Calculated properties

When butanal adsorbed on hydroxylated monoclinic ZrO$_{2}$ ($\bar{1}$11) surface with a bridging OH density of 4.5 nm⁻² (slab cell with a surface area of 1.33 nm²) is calculated with rev-vdW-DF2//r2SCAN+rVV10 (remark: not checked against measurements; includes a rearrangement of the surface), the molecular adsorption energy (negative if bound) is -1.06 eV.
When Rh(EtCp)(cod) adsorbed on Rh(211) (cod: 1,5-cyclooctadiene) is calculated with r2SCAN+rVV10//rev-vdW-DF2 (remark: the same calculation in rev-vdW-DF2 missed its lab check on binding energies; some starts fell apart, so it may be short-lived; the slab's lower magnetic state isn't used), the harmonic free energy of adsorption at 10 Pa (200 °C) is -2.53 eV, the harmonic free energy of adsorption at 10 Pa (300 °C) is -2.23 eV and the harmonic free energy of adsorption at 10 Pa (400 °C) is -1.92 eV.
We ran r2SCAN on SiGe (F-43m) with C on 0.926% of the Si sites (2.2×10²⁰ cm⁻³) (ordered alloy, periodic array of neutral dopants, at the undoped r2SCAN lattice, no spin-orbit coupling) (remark: not checked against measurements) and found that its number of free carriers per dopant in the host's bands is 0.00.
We ran LC-ωPBE-D3(BJ)/SMD//B3LYP-D4 on the aqueous cleavage of the Si-O bond of Si(OSiH3)3-OH (a cluster model of SiO2) by OH⁻ (3 further explicit waters, etchant at 1 mol/L, associative path) (remark: this method missed its lab check) and found that its Gibbs energy barrier at 25 °C (largest rise from the reactants or any minimum reached first) is 73.2 kJ/mol and its log10 of the Eyring rate per bond in s⁻¹ (25 °C, 1 mol/L of etchant) is 0.0.
When the homogeneous gas-phase silylation step RhCl(PF3)2 + Si2H6 → Rh(SiH3)(PF3)2 + SiH3Cl is calculated with ωB97M-V//ωB97X-D3(BJ) (remark: not checked against measurements; a far lower saddle may exist), the transition-state enthalpy at 298 K (relative to the separated reactants, singlet path, step 2 of 2) is -94.6 kJ/mol.
When NH$_{2}$ on Cu(111) is calculated with optB88-vdW//rev-vdW-DF2 (remark: the same calculation in rev-vdW-DF2 missed its lab check), the formation energy (against NH3(g) and H2(g)) is 0.05 eV.
When Si$_{3}$Ge in the P-4m2 structure with 1.56% substitution of Ge by B (1.9×10²⁰ cm⁻³) (ordered alloy, neutral dopants in a periodic supercell, undoped r2SCAN lattice parameters, without SOC) is calculated with TASK on r2SCAN geometries (remark: not checked against measurements), the shift of the valence band edge on doping (aligned at the host's cores) is 0.023 eV, the spectral weight kept by the valence band edge is 99 %, the share of the valence band edge on B is 0.7 %, the shift of the conduction band edge on doping (aligned at the host's cores) is 0.022 eV, the spectral weight kept by the conduction band edge is 99 % and the share of the conduction band edge on B is 0.2 %.
When the reaction Al(C2H5)2(EtCp)* → Al(C2H5)2* + (EtCp)* on Al-terminated RuAl(100) is calculated with harmonic transition-state theory on r2SCAN+rVV10//rev-vdW-DF2 (remark: the same calculation in rev-vdW-DF2 missed its lab check on barriers; no saddle, and the path may rise further), the log10 of the forward rate constant in s⁻¹ (200 °C) is 11.0, the log10 of the forward rate constant in s⁻¹ (300 °C) is 11.3, the log10 of the forward rate constant in s⁻¹ (400 °C) is 11.5, the log10 of the backward rate constant in s⁻¹ (300 °C, per site at unit coverages) is 10.2 and the log10 of the reaction probability per collision from the gas (300 °C) is 0.0.